## YMn2Si2 (#139)
r2SCAN meta-GGA results
density: 5.36 g/cm³
energy above competing phases: -49 meV/atom
cohesive energy: 4.61 eV/atom
states at Fermi level: 0.38 per eV per atom
experiment: density 5.18 g/cm³ (ThCr2Si2 type, powder, 293 K, from lattice constants, neutron diffraction)

## Mg8Pd40BiSb7 (#139)
r2SCAN meta-GGA results
density: 9.66 g/cm³
energy above competing phases: 4 meV/atom
cohesive energy: 4.02 eV/atom
states at Fermi level: 0.25 per eV per atom

## TbMnO3 (#62)
r2SCAN meta-GGA results
density: 7.67 g/cm³
energy above competing phases: -39 meV/atom

## AgZnGaS3 (#8)
r2SCAN meta-GGA results
density: 4.50 g/cm³
energy above competing phases: 22 meV/atom
cohesive energy: 3.40 eV/atom

## La3Co4Si4 (I-43m)
GGA-PBEsol results
density: 6.79 g/cm³
energy above competing phases: 47 meV/atom
states at Fermi level: 0.72 per eV per atom

## LiSnF5 (#15)
r2SCAN meta-GGA results
density: 3.68 g/cm³
energy above competing phases: 8 meV/atom
cohesive energy: 4.17 eV/atom

## Ti4BN3 (#12)
r2SCAN meta-GGA results
density: 5.12 g/cm³
energy above competing phases: 113 meV/atom
cohesive energy: 6.52 eV/atom
states at Fermi level: 0.34 per eV per atom

## trirutile LiV2F6
r2SCAN meta-GGA results
density: 3.69 g/cm³
energy above competing phases: -22 meV/atom
cohesive energy: 5.03 eV/atom
states at Fermi level: 0.31 per eV per atom

## Sr3MgSn3 (C2/m)
r2SCAN meta-GGA results
density: 4.66 g/cm³
energy above competing phases: 26 meV/atom
cohesive energy: 3.12 eV/atom
states at Fermi level: 0.23 per eV per atom

## Ba3LaIr2O9 (#194)
GGA-PBEsol results
density: 7.92 g/cm³
energy above competing phases: -6 meV/atom
states at Fermi level: 0.48 per eV per atom

## YZr2N3 (Immm)
r2SCAN meta-GGA results
density: 6.79 g/cm³
energy above competing phases: 31 meV/atom
cohesive energy: 6.91 eV/atom
states at Fermi level: 0.27 per eV per atom

## Zr2B (I4/m)
r2SCAN meta-GGA results
density: 6.49 g/cm³
energy above competing phases: 118 meV/atom
cohesive energy: 6.27 eV/atom
states at Fermi level: 0.60 per eV per atom

## Cu2CdGeTe3S (Cm)
r2SCAN meta-GGA results
density: 5.76 g/cm³
energy above competing phases: 35 meV/atom
cohesive energy: 3.09 eV/atom

## Na6CuGe2 (#166)
r2SCAN meta-GGA results
density: 2.66 g/cm³
energy above competing phases: -3 meV/atom
cohesive energy: 2.11 eV/atom
states at Fermi level: 0.28 per eV per atom

## Sr5Tl3 (#140)
r2SCAN+rVV10 results
density: 5.67 g/cm³
energy above competing phases: 23 meV/atom
states at Fermi level: 0.62 per eV per atom

## Zn3BeSe4 (#215)
r2SCAN meta-GGA results
density: 5.09 g/cm³
energy above competing phases: 17 meV/atom
cohesive energy: 3.15 eV/atom

## Sr16AgCo7Te8O48 (#2)
r2SCAN+U results
density: 6.04 g/cm³
energy above competing phases: 11 meV/atom

## Mg4CdTe5 (#82)
r2SCAN meta-GGA results
density: 4.13 g/cm³
energy above competing phases: 2 meV/atom
cohesive energy: 2.89 eV/atom

## RhBe8Sn3Si4As16 (#82)
r2SCAN meta-GGA results
density: 4.74 g/cm³
energy above competing phases: 82 meV/atom
cohesive energy: 3.66 eV/atom
states at Fermi level: 0.12 per eV per atom

## LaRhSn (#189)
r2SCAN meta-GGA results
density: 8.66 g/cm³
energy above competing phases: -56 meV/atom
cohesive energy: 5.15 eV/atom
states at Fermi level: 0.83 per eV per atom

## Bi15Mg32TaO72 (#143)
r2SCAN meta-GGA results
density: 6.35 g/cm³
energy above competing phases: 1 meV/atom
cohesive energy: 4.61 eV/atom

## Sc3Co7B2 (#166)
r2SCAN meta-GGA results
density: 6.58 g/cm³
energy above competing phases: 30 meV/atom
cohesive energy: 5.14 eV/atom
states at Fermi level: 0.46 per eV per atom

## BaSn2O2(OH)2 (#11)
r2SCAN+rVV10 results
density: 4.99 g/cm³
energy above competing phases: 30 meV/atom
cohesive energy: 4.56 eV/atom

## Magnéli phase V6O11
r2SCAN+U results
density: 4.65 g/cm³
energy above competing phases: -1 meV/atom

## ScMo2O6 (#4)
r2SCAN+U results
density: 5.28 g/cm³
energy above competing phases: 33 meV/atom

## Cd2SeS (#115)
r2SCAN meta-GGA results
density: 5.16 g/cm³
energy above competing phases: 7 meV/atom
cohesive energy: 2.68 eV/atom

## CsNdZnSe3 (#63)
r2SCAN meta-GGA results
density: 4.98 g/cm³

## BiAl7Si16O42(O2)3 (P1)
r2SCAN+rVV10 results
density: 3.09 g/cm³
energy above competing phases: 95 meV/atom
cohesive energy: 6.19 eV/atom

## MgCd2O3 (#36)
r2SCAN meta-GGA results
density: 5.66 g/cm³
energy above competing phases: 85 meV/atom
cohesive energy: 3.80 eV/atom

## LaCuGa2 (#65)
r2SCAN meta-GGA results
density: 6.96 g/cm³
energy above competing phases: 40 meV/atom
cohesive energy: 3.95 eV/atom
states at Fermi level: 0.65 per eV per atom

## In6WO12 (#148)
r2SCAN meta-GGA results
density: 7.55 g/cm³
energy above competing phases: 7 meV/atom
cohesive energy: 4.89 eV/atom

## In2AlAs3 (#119)
r2SCAN+rVV10 results
density: 5.09 g/cm³
energy above competing phases: 13 meV/atom
cohesive energy: 3.47 eV/atom